formula  symmetry  functional  volume [A^3/atom]
FrCm(SeO4)2  No. 147  DFT-r2SCAN  20.5
Sb5Se  No. 44  r2SCAN+rVV10  29.0
V4CoIr3  I4/mmm  DFT-r2SCAN  13.3
RaCmCl5  No. 15  r2SCAN+rVV10  26.9
Sr3Ag2Sn4  C2/m  DFT-r2SCAN  29.2
YMn3Si2  No. 12  DFT-r2SCAN  16.2
Nb2AsP  Imm2  DFT-r2SCAN  16.8
LiIn2NpBr6  No. 14  r2SCAN+U  32.5
ZrPd4Al3  No. 166  DFT-r2SCAN  15.6
RbBiHgF6  P312  DFT-r2SCAN  21.1
Ba2ScAg3Sb4  P-4m2  r2SCAN+rVV10  27.7
MgCoMn3O8  R-3m  r2SCAN+U  11.0